DFT results

A neutral Ge vacancy (site 4 of 4) in SiGe [P1] (32-atom cell, Si-rich) was studied in PBEsol, where its formation energy equals 3.4 eV.

A neutral Hf vacancy in Rb2Hf2O5 [P4/mmm] (36-atom cell, from the pure elements) was studied in PET-OMat-S+D3(BJ) (machine-learned potential), where its formation energy equals 14.0 eV.

Neutral antisite Be on the Ga sublattice (Be_Ga) in AlBe2GaIr4 [No. 166] (32-atom cell, μ_i = μ_i(pure element)) was studied in PET-MAD-S 1.6 (machine-learned potential), where its formation energy equals 0.1 eV.

A neutral Te interstitial in Mo2Se3Te [P3m1] (24-atom cell, from the pure elements) was studied in r2SCAN+rVV10 (remark: doubtful: it includes the strain energy of another functional's geometry), where its formation energy equals 4.2 eV.

Neutral antisite Se on the S sublattice (Se_S) in MoSSe3Ta [No. 156] (24-atom cell, μ_i = μ_i(pure element)) was studied in PBE+rVV10L (remark: doubtful: it includes the strain energy of another functional's geometry), where its formation energy equals 0.4 eV.

A neutral Te-on-Se antisite (site 1 of 3) in Sb4SSe3Te2 [P1] (30-atom cell, from the pure elements) was studied in PET-OMAD-S+D3(BJ) (machine-learned potential), where its formation energy equals 0.3 eV.

A neutral vacancy on the Zr sublattice (V_Zr) in HfS2Te2Zr [No. 6] (24-atom cell, μ_i = μ_i(pure element)) was studied in r2SCAN+D3(BJ), where its formation energy equals 5.6 eV.

Within PBEsol, neutral antisite Sn on the Ge sublattice (Sn_Ge) in GeSi3Sn2 [No. 156] (24-atom cell, μ_i = μ_i(pure element)) is found to have a formation energy of 0.1 eV.

A neutral vacancy on the Cs sublattice (V_Cs) in Cs3N2Y3 [No. 189] (24-atom cell, μ_i = μ_i(pure element)) was studied in LDA (remark: doubtful: it includes the strain energy of another functional's geometry), where its formation energy equals 0.1 eV.

A neutral vacancy on the N sublattice (V_N) (site 8 of 8) in GeN4Si2 [No. 6] (28-atom cell, μ_i = μ_i(pure element)) was studied in PET-OMat-S (machine-learned potential), where its formation energy equals 3.0 eV.

A neutral Ge interstitial in SnGe3Te4 [Cm] (24-atom cell, from the pure elements) was studied in PBEsol, where its formation energy equals 2.0 eV.

Neutral antisite Mo on the W sublattice (Mo_W) (site 1 of 2) in MoSi8W3 [No. 65] (36-atom cell, μ_i = μ_i(pure element)) was studied in r2SCAN, where its formation energy equals -0.5 eV.

Within MACE-MPA-0 (machine-learned potential), a neutral vacancy on the Na sublattice (V_Na) (site 1 of 2) in β-NaS ((0001) biaxial strain ε = +1%, 32-atom cell, Na-rich limit) is found to have a formation energy of 2.0 eV.

Within PBEsol, a neutral vacancy on the Nb sublattice (V_Nb) (site 1 of 3) in Nb3P4Ta [No. 1] (24-atom cell, μ_i = μ_i(pure element)) is found to have a formation energy of 4.9 eV.

Neutral antisite Zn on the Se sublattice (Zn_Se) in wurtzite SeZn [No. 186] (36-atom supercell, Se-rich conditions) was studied in PET-OMat-S (machine-learned potential), where its formation energy equals 5.4 eV.

Within r2SCAN, a neutral Si vacancy in LaRu2Si2 [I4/mmm] (25-atom cell, from the pure elements) (remark: doubtful: it includes the strain energy of another functional's geometry) is found to have a formation energy of 4.6 eV.

Neutral antisite In on the Sc sublattice (In_Sc) (site 3 of 3) in InN3Sc2 [No. 164] (48-atom cell, μ_i = μ_i(pure element)) was studied in r2SCAN+rVV10, where its formation energy equals 4.6 eV.

Neutral interstitial Ga (Ga_i) in AsGaILi [No. 160] (28-atom cell, μ_i = μ_i(pure element)) was studied in SevenNet-l3i5 (machine-learned potential), where its formation energy equals 1.4 eV.

Within SevenNet-0 (machine-learned potential), a neutral Cu interstitial (Cu_i) in C6GeSi5 [No. 156] (48-atom cell, μ_i = μ_i(pure element)) is found to have a formation energy of 3.6 eV.

Within PET-OMat-S (machine-learned potential), a neutral N interstitial (N_i) in B2Hf [No. 164] (54-atom supercell, B-rich conditions) is found to have a formation energy of 3.2 eV.

A neutral vacancy on the W sublattice (V_W) in C3TaW2 [No. 187] (24-atom cell, μ_i = μ_i(pure element)) was studied in revTPSS (remark: doubtful: it includes the strain energy of another functional's geometry), where its formation energy equals 6.5 eV.

A neutral vacancy on the As sublattice (V_As) (site 1 of 5) in Al3As5Ga3Sb [No. 156] (36-atom cell, μ_i = μ_i(pure element)) was studied in PET-OMat-S (machine-learned potential), where its formation energy equals 2.9 eV.

Neutral antisite Se on the Ti sublattice (Se_Ti) in S3SeSnTi [No. 156] (24-atom cell, μ_i = μ_i(pure element)) was studied in LAK (remark: doubtful: it includes the strain energy of another functional's geometry), where its formation energy equals 5.7 eV.

Within MACE-MPA-0 (machine-learned potential), a neutral N interstitial (N_i) in Li3O16Ti8 [No. 115] (27-atom cell, μ_i = μ_i(pure element)) is found to have a formation energy of 3.1 eV.